| crystal | symmetry | case | functional | result |
|---|---|---|---|---|
| Sb2GaP3 | R3 | at the lattice parameters of In2GaP3 | WC | average DOS within approximately ±0.4 eV of the Fermi level 0.430 states/eV per atom |
| MgB2SeS3 | Cm | - | PBEsol | volume 17.5 A^3/atom |